DFT results

- gaseous TiCl2(NMe2)2, name: dichlorobis(dimethylamido)titanium: binary-encounter-Bethe (BEB) theory on Hartree-Fock orbitals with an ωB97M-V threshold (remark: not checked against measurements; Hartree-Fock's electronic state may differ from DFT's) Maxwellian electron-impact ionization rate coefficient at T_e = 2 eV 5.2e-16 m³/s, Maxwellian electron-impact ionization rate coefficient at T_e = 3 eV 4.2e-15 m³/s, Maxwellian electron-impact ionization rate coefficient at T_e = 5 eV 2.9e-14 m³/s, Maxwellian electron-impact ionization rate coefficient at T_e = 10 eV 1.6e-13 m³/s
- gaseous SiH2Me, name: dihydrido(methyl)silicon: binary-encounter-Bethe (BEB) theory on Hartree-Fock orbitals with an ωB97M-V threshold (remark: not checked against measurements) Maxwellian electron-impact ionization rate coefficient at T_e = 2 eV 3.9e-16 m³/s, Maxwellian electron-impact ionization rate coefficient at T_e = 3 eV 2.4e-15 m³/s, Maxwellian electron-impact ionization rate coefficient at T_e = 5 eV 1.3e-14 m³/s, Maxwellian electron-impact ionization rate coefficient at T_e = 10 eV 5.8e-14 m³/s
- gaseous MoMeCl3, name: trichloro(methyl)molybdenum: binary-encounter-Bethe (BEB) theory on Hartree-Fock orbitals with an ωB97M-V threshold (remark: not checked against measurements; Hartree-Fock's electronic state may differ from DFT's) Maxwellian electron-impact ionization rate coefficient at T_e = 2 eV 3.5e-16 m³/s, Maxwellian electron-impact ionization rate coefficient at T_e = 3 eV 2.9e-15 m³/s, Maxwellian electron-impact ionization rate coefficient at T_e = 5 eV 2e-14 m³/s, Maxwellian electron-impact ionization rate coefficient at T_e = 10 eV 1.1e-13 m³/s
- gaseous Se(NEtMe)(OH), name: (ethylmethylamido)(hydroxo)selenium: binary-encounter-Bethe (BEB) theory on Hartree-Fock orbitals with an ωB97M-V threshold (remark: not checked against measurements) Maxwellian electron-impact ionization rate coefficient at T_e = 2 eV 5.1e-16 m³/s, Maxwellian electron-impact ionization rate coefficient at T_e = 3 eV 3.5e-15 m³/s, Maxwellian electron-impact ionization rate coefficient at T_e = 5 eV 2.1e-14 m³/s, Maxwellian electron-impact ionization rate coefficient at T_e = 10 eV 1.1e-13 m³/s
- gaseous Zr(NH2)2(NMe2)2, name: diamidobis(dimethylamido)zirconium: binary-encounter-Bethe (BEB) theory on Hartree-Fock orbitals with an ωB97M-V threshold (remark: not checked against measurements; Hartree-Fock's electronic state may differ from DFT's) Maxwellian electron-impact ionization rate coefficient at T_e = 2 eV 9e-16 m³/s, Maxwellian electron-impact ionization rate coefficient at T_e = 3 eV 6e-15 m³/s, Maxwellian electron-impact ionization rate coefficient at T_e = 5 eV 3.5e-14 m³/s, Maxwellian electron-impact ionization rate coefficient at T_e = 10 eV 1.7e-13 m³/s
- gaseous Ti(OEt)3, name: triethoxotitanium: binary-encounter-Bethe (BEB) theory on Hartree-Fock orbitals with an ωB97M-V threshold (remark: not checked against measurements; Hartree-Fock's electronic state may differ from DFT's) Maxwellian electron-impact ionization rate coefficient at T_e = 2 eV 4.8e-16 m³/s, Maxwellian electron-impact ionization rate coefficient at T_e = 3 eV 3.6e-15 m³/s, Maxwellian electron-impact ionization rate coefficient at T_e = 5 eV 2.5e-14 m³/s, Maxwellian electron-impact ionization rate coefficient at T_e = 10 eV 1.4e-13 m³/s
- gaseous Mo(NtBu)2Cl2, name: bis(tert-butylimido)dichloromolybdenum: binary-encounter-Bethe (BEB) theory on Hartree-Fock orbitals with an ωB97M-V threshold (remark: not checked against measurements; Hartree-Fock's electronic state may differ from DFT's) Maxwellian electron-impact ionization rate coefficient at T_e = 2 eV 5.5e-16 m³/s, Maxwellian electron-impact ionization rate coefficient at T_e = 3 eV 5e-15 m³/s, Maxwellian electron-impact ionization rate coefficient at T_e = 5 eV 3.7e-14 m³/s, Maxwellian electron-impact ionization rate coefficient at T_e = 10 eV 2.1e-13 m³/s
- gaseous MoEt, name: ethylmolybdenum: binary-encounter-Bethe (BEB) theory on Hartree-Fock orbitals with an ωB97M-V threshold (remark: not checked against measurements; Hartree-Fock's electronic state may differ from DFT's) Maxwellian electron-impact ionization rate coefficient at T_e = 2 eV 1.1e-15 m³/s, Maxwellian electron-impact ionization rate coefficient at T_e = 3 eV 5.6e-15 m³/s, Maxwellian electron-impact ionization rate coefficient at T_e = 5 eV 2.6e-14 m³/s, Maxwellian electron-impact ionization rate coefficient at T_e = 10 eV 1.1e-13 m³/s
- gaseous Pd(allyl)2, name: bis(allyl)palladium: binary-encounter-Bethe (BEB) theory on Hartree-Fock orbitals with an ωB97M-V threshold (remark: not checked against measurements; Hartree-Fock's electronic state may differ from DFT's) Maxwellian electron-impact ionization rate coefficient at T_e = 2 eV 8.4e-16 m³/s, Maxwellian electron-impact ionization rate coefficient at T_e = 3 eV 5.3e-15 m³/s, Maxwellian electron-impact ionization rate coefficient at T_e = 5 eV 2.9e-14 m³/s, Maxwellian electron-impact ionization rate coefficient at T_e = 10 eV 1.4e-13 m³/s
- gaseous SiF3(SMe), name: trifluoro(methanethiolato)silane: binary-encounter-Bethe (BEB) theory on Hartree-Fock orbitals with an ωB97M-V threshold (remark: not checked against measurements) Maxwellian electron-impact ionization rate coefficient at T_e = 2 eV 1.5e-16 m³/s, Maxwellian electron-impact ionization rate coefficient at T_e = 3 eV 1.3e-15 m³/s, Maxwellian electron-impact ionization rate coefficient at T_e = 5 eV 9.7e-15 m³/s, Maxwellian electron-impact ionization rate coefficient at T_e = 10 eV 5.8e-14 m³/s
- gaseous SiH2(NH2), name: amidodihydridosilicon: binary-encounter-Bethe (BEB) theory on Hartree-Fock orbitals with an ωB97M-V threshold (remark: not checked against measurements) Maxwellian electron-impact ionization rate coefficient at T_e = 2 eV 4.8e-16 m³/s, Maxwellian electron-impact ionization rate coefficient at T_e = 3 eV 2.6e-15 m³/s, Maxwellian electron-impact ionization rate coefficient at T_e = 5 eV 1.3e-14 m³/s, Maxwellian electron-impact ionization rate coefficient at T_e = 10 eV 5.5e-14 m³/s
- gaseous LaH(vinyl)2, name: hydridodivinyllanthanum: binary-encounter-Bethe (BEB) theory on Hartree-Fock orbitals with an ωB97M-V threshold (remark: not checked against measurements; Hartree-Fock's electronic state may differ from DFT's) Maxwellian electron-impact ionization rate coefficient at T_e = 2 eV 1e-15 m³/s, Maxwellian electron-impact ionization rate coefficient at T_e = 3 eV 6.3e-15 m³/s, Maxwellian electron-impact ionization rate coefficient at T_e = 5 eV 3.2e-14 m³/s, Maxwellian electron-impact ionization rate coefficient at T_e = 10 eV 1.4e-13 m³/s
- gaseous InH(OMe)2, name: hydridodimethoxoindium: binary-encounter-Bethe (BEB) theory on Hartree-Fock orbitals with an ωB97M-V threshold (remark: not checked against measurements) Maxwellian electron-impact ionization rate coefficient at T_e = 2 eV 3e-16 m³/s, Maxwellian electron-impact ionization rate coefficient at T_e = 3 eV 2.4e-15 m³/s, Maxwellian electron-impact ionization rate coefficient at T_e = 5 eV 1.5e-14 m³/s, Maxwellian electron-impact ionization rate coefficient at T_e = 10 eV 8.3e-14 m³/s
- gaseous Si(nBu)Cl3, name: butyltrichlorosilane: binary-encounter-Bethe (BEB) theory on Hartree-Fock orbitals with an ωB97M-V threshold (remark: not checked against measurements) Maxwellian electron-impact ionization rate coefficient at T_e = 2 eV 2.5e-16 m³/s, Maxwellian electron-impact ionization rate coefficient at T_e = 3 eV 2.8e-15 m³/s, Maxwellian electron-impact ionization rate coefficient at T_e = 5 eV 2.3e-14 m³/s, Maxwellian electron-impact ionization rate coefficient at T_e = 10 eV 1.4e-13 m³/s
- gaseous Hf(tBu)Cl3, name: (tert-butyl)trichlorohafnium: binary-encounter-Bethe (BEB) theory on Hartree-Fock orbitals with an ωB97M-V threshold (remark: not checked against measurements; Hartree-Fock's electronic state may differ from DFT's) Maxwellian electron-impact ionization rate coefficient at T_e = 2 eV 4e-16 m³/s, Maxwellian electron-impact ionization rate coefficient at T_e = 3 eV 3.6e-15 m³/s, Maxwellian electron-impact ionization rate coefficient at T_e = 5 eV 2.7e-14 m³/s, Maxwellian electron-impact ionization rate coefficient at T_e = 10 eV 1.5e-13 m³/s
- gaseous Mo(C2H4), name: (ethylene)molybdenum: binary-encounter-Bethe (BEB) theory on Hartree-Fock orbitals with an ωB97M-V threshold (remark: not checked against measurements; Hartree-Fock's electronic state may differ from DFT's) Maxwellian electron-impact ionization rate coefficient at T_e = 2 eV 1.3e-15 m³/s, Maxwellian electron-impact ionization rate coefficient at T_e = 3 eV 6.5e-15 m³/s, Maxwellian electron-impact ionization rate coefficient at T_e = 5 eV 2.9e-14 m³/s, Maxwellian electron-impact ionization rate coefficient at T_e = 10 eV 1.1e-13 m³/s
- gaseous ZnBrI, name: bromoiodozinc: binary-encounter-Bethe (BEB) theory on Hartree-Fock orbitals with an ωB97M-V threshold (remark: not checked against measurements) Maxwellian electron-impact ionization rate coefficient at T_e = 2 eV 5e-16 m³/s, Maxwellian electron-impact ionization rate coefficient at T_e = 3 eV 3.9e-15 m³/s, Maxwellian electron-impact ionization rate coefficient at T_e = 5 eV 2.3e-14 m³/s, Maxwellian electron-impact ionization rate coefficient at T_e = 10 eV 1e-13 m³/s
- gaseous P(iPr)Cl2, name: dichloro(isopropyl)phosphine: binary-encounter-Bethe (BEB) theory on Hartree-Fock orbitals with an ωB97M-V threshold (remark: not checked against measurements) Maxwellian electron-impact ionization rate coefficient at T_e = 2 eV 3.4e-16 m³/s, Maxwellian electron-impact ionization rate coefficient at T_e = 3 eV 3e-15 m³/s, Maxwellian electron-impact ionization rate coefficient at T_e = 5 eV 2.1e-14 m³/s, Maxwellian electron-impact ionization rate coefficient at T_e = 10 eV 1.1e-13 m³/s
- gaseous HfH4, name: hafnium tetrahydride: binary-encounter-Bethe (BEB) theory on Hartree-Fock orbitals with an ωB97M-V threshold (remark: not checked against measurements; Hartree-Fock's electronic state may differ from DFT's) Maxwellian electron-impact ionization rate coefficient at T_e = 2 eV 2.5e-16 m³/s, Maxwellian electron-impact ionization rate coefficient at T_e = 3 eV 2.1e-15 m³/s, Maxwellian electron-impact ionization rate coefficient at T_e = 5 eV 1.3e-14 m³/s, Maxwellian electron-impact ionization rate coefficient at T_e = 10 eV 6.1e-14 m³/s
- gaseous SiF4(PMe3), name: tetrafluoro(trimethylphosphine)silicon: binary-encounter-Bethe (BEB) theory on Hartree-Fock orbitals with an ωB97M-V threshold (remark: not checked against measurements) Maxwellian electron-impact ionization rate coefficient at T_e = 2 eV 1.5e-16 m³/s, Maxwellian electron-impact ionization rate coefficient at T_e = 3 eV 1.5e-15 m³/s, Maxwellian electron-impact ionization rate coefficient at T_e = 5 eV 1.2e-14 m³/s, Maxwellian electron-impact ionization rate coefficient at T_e = 10 eV 8.3e-14 m³/s
- gaseous RuO2I2, name: diiododioxoruthenium: binary-encounter-Bethe (BEB) theory on Hartree-Fock orbitals with an ωB97M-V threshold (remark: not checked against measurements; its ionization threshold is unsure; Hartree-Fock's electronic state may differ from DFT's) Maxwellian electron-impact ionization rate coefficient at T_e = 2 eV 5.1e-16 m³/s, Maxwellian electron-impact ionization rate coefficient at T_e = 3 eV 4e-15 m³/s, Maxwellian electron-impact ionization rate coefficient at T_e = 5 eV 2.4e-14 m³/s, Maxwellian electron-impact ionization rate coefficient at T_e = 10 eV 1.2e-13 m³/s
- gaseous Sb(SiMe3)3, name: tris(trimethylsilyl)antimony: binary-encounter-Bethe (BEB) theory on Hartree-Fock orbitals with an ωB97M-V threshold (remark: not checked against measurements) Maxwellian electron-impact ionization rate coefficient at T_e = 2 eV 1.9e-15 m³/s, Maxwellian electron-impact ionization rate coefficient at T_e = 3 eV 1.2e-14 m³/s, Maxwellian electron-impact ionization rate coefficient at T_e = 5 eV 6.5e-14 m³/s, Maxwellian electron-impact ionization rate coefficient at T_e = 10 eV 3.1e-13 m³/s
- gaseous TiH2Cl2, name: dichlorodihydridotitanium: binary-encounter-Bethe (BEB) theory on Hartree-Fock orbitals with an ωB97M-V threshold (remark: not checked against measurements; Hartree-Fock's electronic state may differ from DFT's) Maxwellian electron-impact ionization rate coefficient at T_e = 2 eV 1.3e-16 m³/s, Maxwellian electron-impact ionization rate coefficient at T_e = 3 eV 1.4e-15 m³/s, Maxwellian electron-impact ionization rate coefficient at T_e = 5 eV 1.2e-14 m³/s, Maxwellian electron-impact ionization rate coefficient at T_e = 10 eV 6.7e-14 m³/s
- gaseous AlMe2(iBu), name: isobutyldimethylaluminium: binary-encounter-Bethe (BEB) theory on Hartree-Fock orbitals with an ωB97M-V threshold (remark: not checked against measurements) Maxwellian electron-impact ionization rate coefficient at T_e = 2 eV 4.3e-16 m³/s, Maxwellian electron-impact ionization rate coefficient at T_e = 3 eV 3.6e-15 m³/s, Maxwellian electron-impact ionization rate coefficient at T_e = 5 eV 2.5e-14 m³/s, Maxwellian electron-impact ionization rate coefficient at T_e = 10 eV 1.4e-13 m³/s
- gaseous In(OAc)3, name: tris(acetato)indium: binary-encounter-Bethe (BEB) theory on Hartree-Fock orbitals with an ωB97M-V threshold (remark: not checked against measurements) Maxwellian electron-impact ionization rate coefficient at T_e = 2 eV 1.9e-16 m³/s, Maxwellian electron-impact ionization rate coefficient at T_e = 3 eV 2.1e-15 m³/s, Maxwellian electron-impact ionization rate coefficient at T_e = 5 eV 1.8e-14 m³/s, Maxwellian electron-impact ionization rate coefficient at T_e = 10 eV 1.2e-13 m³/s
- gaseous Sn(iPr)(NMe2)3, name: tris(dimethylamido)(isopropyl)tin: binary-encounter-Bethe (BEB) theory on Hartree-Fock orbitals with an ωB97M-V threshold (remark: not checked against measurements) Maxwellian electron-impact ionization rate coefficient at T_e = 2 eV 1.5e-15 m³/s, Maxwellian electron-impact ionization rate coefficient at T_e = 3 eV 8.8e-15 m³/s, Maxwellian electron-impact ionization rate coefficient at T_e = 5 eV 4.9e-14 m³/s, Maxwellian electron-impact ionization rate coefficient at T_e = 10 eV 2.4e-13 m³/s
- gaseous Rh(allyl), name: (allyl)rhodium: binary-encounter-Bethe (BEB) theory on Hartree-Fock orbitals with an ωB97M-V threshold (remark: not checked against measurements; Hartree-Fock's electronic state may differ from DFT's) Maxwellian electron-impact ionization rate coefficient at T_e = 2 eV 1.1e-15 m³/s, Maxwellian electron-impact ionization rate coefficient at T_e = 3 eV 5.9e-15 m³/s, Maxwellian electron-impact ionization rate coefficient at T_e = 5 eV 2.9e-14 m³/s, Maxwellian electron-impact ionization rate coefficient at T_e = 10 eV 1.2e-13 m³/s
- gaseous AlCl2(OSiMe3), name: dichloro(trimethylsiloxo)aluminium: binary-encounter-Bethe (BEB) theory on Hartree-Fock orbitals with an ωB97M-V threshold (remark: not checked against measurements) Maxwellian electron-impact ionization rate coefficient at T_e = 2 eV 3.1e-16 m³/s, Maxwellian electron-impact ionization rate coefficient at T_e = 3 eV 3.1e-15 m³/s, Maxwellian electron-impact ionization rate coefficient at T_e = 5 eV 2.4e-14 m³/s, Maxwellian electron-impact ionization rate coefficient at T_e = 10 eV 1.4e-13 m³/s
- gaseous TaClBr2, name: dibromochlorotantalum: binary-encounter-Bethe (BEB) theory on Hartree-Fock orbitals with an ωB97M-V threshold (remark: not checked against measurements; Hartree-Fock's electronic state may differ from DFT's; a ground state's spin is unsure) Maxwellian electron-impact ionization rate coefficient at T_e = 2 eV 5.3e-16 m³/s, Maxwellian electron-impact ionization rate coefficient at T_e = 3 eV 3.9e-15 m³/s, Maxwellian electron-impact ionization rate coefficient at T_e = 5 eV 2.4e-14 m³/s, Maxwellian electron-impact ionization rate coefficient at T_e = 10 eV 1.2e-13 m³/s
- gaseous SiHF, name: fluorosilylene: binary-encounter-Bethe (BEB) theory on Hartree-Fock orbitals with an ωB97M-V threshold (remark: not checked against measurements) Maxwellian electron-impact ionization rate coefficient at T_e = 2 eV 2e-16 m³/s, Maxwellian electron-impact ionization rate coefficient at T_e = 3 eV 1.4e-15 m³/s, Maxwellian electron-impact ionization rate coefficient at T_e = 5 eV 7.6e-15 m³/s, Maxwellian electron-impact ionization rate coefficient at T_e = 10 eV 3.5e-14 m³/s
- gaseous GeH2I, name: iodogermyl radical: binary-encounter-Bethe (BEB) theory on Hartree-Fock orbitals with an ωB97M-V threshold (remark: not checked against measurements) Maxwellian electron-impact ionization rate coefficient at T_e = 2 eV 5.7e-16 m³/s, Maxwellian electron-impact ionization rate coefficient at T_e = 3 eV 3.9e-15 m³/s, Maxwellian electron-impact ionization rate coefficient at T_e = 5 eV 2.1e-14 m³/s, Maxwellian electron-impact ionization rate coefficient at T_e = 10 eV 9e-14 m³/s
- gaseous Mo(EtCp)H2, name: (ethylcyclopentadienyl)dihydridomolybdenum: binary-encounter-Bethe (BEB) theory on Hartree-Fock orbitals with an ωB97M-V threshold (remark: not checked against measurements; Hartree-Fock's electronic state may differ from DFT's) Maxwellian electron-impact ionization rate coefficient at T_e = 2 eV 8.5e-16 m³/s, Maxwellian electron-impact ionization rate coefficient at T_e = 3 eV 5.7e-15 m³/s, Maxwellian electron-impact ionization rate coefficient at T_e = 5 eV 3.2e-14 m³/s, Maxwellian electron-impact ionization rate coefficient at T_e = 10 eV 1.6e-13 m³/s